Simulation summary

| compound | space group | case | method | remark | result |
|---|---|---|---|---|---|
| OH-terminated α-cristobalite SiO2(101) (single silanols, 4.9 nm⁻²) | - | ordered monolayer of the silanetriol C6H8O3Si (O-H* + R-Si(OH)3 → O-Si(OH)2R* + H2O, R = phenyl), 4.9 molecules per nm², 2 per cell | rev-vdW-DF2 | this kind of calculation missed its lab check; such changes were mostly too negative; the silanes aren't cross-linked; includes a rearrangement of the surface | coating-induced work function change Δφ from the vacuum level shift under flat-band conditions -0.57 eV |
| otherwise H-covered Si(110) | - | band of the Ge-H stretch of GeH3 bonded to Si (mixed with the Si-H stretch of SiH bonded to three Si; one mode per cell) at the reacting site before the step GeH3* → GeH* + H2(g) (at two bonded surface atoms (Si-GeH3 and Si-H)), 1.3 nm² cell | DFT (PBEsol) | not checked against measurements; rough, from few k-points | integrated IR absorption intensity per cell, summed over both in-plane polarisations 55 km/mol |
| amorphous indium gallium zinc oxide with an atomic ratio of In:Ga:Zn = 2:1:3 | - | In atom (neighbours O at 2.05, 2.09, 2.16, 2.32 and 2.39 Å; nearest metal Zn at 2.77 Å; 2.05 Å from the defect) at an O vacancy (charge +1; the missing O was bonded to 3 In and 1 Zn; nearest metals Zn at 1.9 Å, In at 2.1 Å, In at 2.6 Å, In at 2.6 Å and In at 3.2 Å) | DFT (r2SCAN) | a learned potential made the glass; it may ionize in a larger cell; this form is never the stable one in HSE06 | l = 0 component of the spin population in the atom's PAW augmentation sphere 0.040 electrons; np↑ − np↓ within the atomic PAW sphere 0.063 electrons; d-orbital spin population in the atom's PAW sphere 0.015 electrons |
| alpha-Al2O3 | No. 167 | nitrogen substitutional on oxygen adjacent to a nitrogen substitutional on oxygen, in its lowest form at each charge | DFT (r2SCAN) | the supercell may bias an open shell's anisotropy; not checked against measurements | sensitivity of the defect formation energy to biaxial tensile strain in the (001) plane, charge state +2, electron chemical potential at the VBM -94 meV/%; minimum ∂E_form/∂ε over orientations, uniaxial tension along [100] with lateral relaxation, charge state +2, Fermi level at Ev -62 meV/%; strain coefficient of the formation energy (tension positive) for uniaxial loading along [100] with free lateral relaxation, most positive over orientations, charge +2, Fermi level at EV -16 meV/% |
| amorphous InGaZnO4 with a low mass density of 5.24 g cm⁻³ | - | metal atom (of those within 4 Å) whose 1s level changes most at an O vacancy (charge +2) | LAK ΔSCF on r2SCAN geometries | not checked against measurements; a learned potential made the glass; without the cell's charged background, about 0.2 eV higher per unit of positive charge; some sites aren't minima in HSE06; some sites include a lasting rearrangement of the glass | mean In 3d core-level binding-energy shift over 5 In sites (relative to the In mean in the defect-free film) 0.65 eV; minimum In 3d core-level binding-energy shift over 5 In sites (relative to the In mean in the defect-free film) 0.31 eV; highest In 3d core-level shift among 5 In sites, relative to the mean In 3d binding energy of the defect-free film 1.17 eV |
| Ge (Fd-3m) with Bi on 3.12% of the Ge sites (1.4×10²¹ cm⁻³) | - | periodic array of neutral dopants, at the undoped r2SCAN lattice, no spin-orbit coupling, conduction band edge taken at L | TASK on r2SCAN geometries | the same calculation in HSE06 missed its lab check; the band edge that is followed isn't the host's outermost in this method | calculated Eg(doped) − Eg(undoped), taken between host-like band edges -0.087 eV |
| the gas-phase ion-pair formation e⁻ + CH2FCH=CH2 → CHFCHCH2⁺ + H⁻ + e⁻ | - | parent molecule: 3-fluoropropene | B2GP-PLYP-D3(BJ)//ωB97X-D3(BJ) | not checked against measurements | Eth (thermochemical, 0 K) 10.76 eV |
| gaseous InMe2(NHMe)⁻ | - | doublet, anion of: dimethyl(methylamido)indium | ωB97X-D3(BJ) | - | In Hirshfeld charge 0.13 e; net Hirshfeld charge of each methyl (CH3) ligand -0.35 e; Hirshfeld charge on the methylamido ligand -0.43 e; net Hirshfeld spin population at the In site 0.71; Hirshfeld ρs per Me ligand 0.1; Hirshfeld spin population on the methylamido ligand 0.10 |
| CH2CCHC on O-precovered Ru(0001) (9.8 O/nm²) | - | 1.02 nm² cell | r2SCAN+rVV10//rev-vdW-DF2 | the same calculation in rev-vdW-DF2 missed its lab check on clean surfaces; the layer rearranges into a higher form than its reference, and a lower one may exist | ΔE_form (ref. CH4(g) and H2(g)) 5.20 eV; adsorption energy difference from the bare surface (positive if weaker) 1.49 eV |
| SiCl4 on unpassivated Ge(111) (2×2) with adatoms and rest atoms | - | coverage 0.60 per nm², reacted: split into SiCl3 (on Ge) and Cl (on Ge), 1 Si-Cl bond opened | rev-vdW-DF2//r2SCAN+rVV10 | the same calculation in r2SCAN+rVV10 missed its lab check; other products may be lower | E_ads for reactive adsorption from the gas phase (negative if exothermic) -1.32 eV |
| bare W(110) | - | (cyclopentadienyl)tris(dimethylamido)hafnium adsorbed on a full inhibitor layer of CF3COOH (bound by CF3COOH → C2OF3* + O* + ½ H2; 3.4 per nm²), less one molecule per cell,, 1.48 nm² cell, gas at 10 Pa | transition-state theory on rev-vdW-DF2//r2SCAN+rVV10 | not checked against measurements; with estimated vibrations | common logarithm of the fraction of sites occupied by the intact molecule at equilibrium at 250 °C, disregarding reactions -7.4 |
| the gas-phase dissociation Ti(SiMe3)Cl3⁺ (rearranged) → TiCl3 + SiMe3⁺ | - | - | ωB97M-V//ωB97X-D3(BJ) | not checked against measurements | D(0 K) 1.20 eV |
| HfO2 (amorphous, bare surface) | - | reaction [C6H5N]H* + MoCl5 → [C6H5N]MoCl4* + HCl at a full inhibitor layer of aniline (bound by aniline → C6H6N* + H*; 1.7 per nm²), less one molecule per cell,, 1.19 nm² cell | rev-vdW-DF2//r2SCAN+rVV10 | not checked against measurements; one patch of a glass that a learned potential made; other bonds change too; the reference layer relaxed to a lower form | reaction energy from the separated reactants to the adsorbed products -2.81 eV; ΔE_rxn (separated reactants → separated products) -1.84 eV |
| 9R Li | R-3m | (0001) top surface, current along [11-20], single crystal with fully diffuse surfaces | r2SCAN + a Boltzmann size-effect model | not checked against measurements | electrical resistivity at T = 295 K for a square cross-section interconnect line with 5 nm width 27.2 micro-ohm cm; electrical resistivity at T = 295 K for a square cross-section interconnect line with 10 nm width 18.5 micro-ohm cm; electrical resistivity at T = 295 K for a square cross-section interconnect line with 20 nm width 13.9 micro-ohm cm |
| gas-phase dissociative ionization e⁻ + BCl(NMe3) → B(NMe3) + Cl⁺ + 2 e⁻ | - | - | r2SCAN-D4//ωB97X-D3(BJ) | not checked against measurements | Eth (thermochemical, 0 K) 17.80 eV |
| (Al, V) co-doped monoclinic ZrO2 (P21/c) with 6.25% Al and 6.25% V on the cation sites | - | stress-free, one quasi-random Zr28Al2V2O64 cell | DFT (r2SCAN) | not checked against measurements | average ion-clamped dielectric constant ε∞ 4.94 |